Simulation summary

clean (010) face of orthorhombic NiSi (Pnma, shortest axis b), surface Ni atom (bonded to 4 Si, and to As of the adsorbate; 0.1 Å above the adsorbate-free surface's top heavy atom) beside reacted AsH3 (split into AsH (on Ni and Si) and 2 × H (on Si)), coverage 0.89 × 10¹⁴ cm⁻² / PBEsol ΔSCF on r²SCAN+rVV10 geometries (remark: its lab check passed, but had no case like this; the thin slab distorts; the surface is metastable, as it has a lower form; its calibration, in a metal, may not carry over; other products may be lower) / core-level Ni 2p3/2 binding energy (from the Fermi level, calibrated to one measured line): 853.04 eV